We ran HSE06 hybrid DFT on D019 trititanium aluminide (sheared by +1.8% between the [1-100] and [0001] axes) (remark: doubtful: the k-mesh, or the interpolation on it, may be too coarse) and found that its shear stress is 1.323 GPa.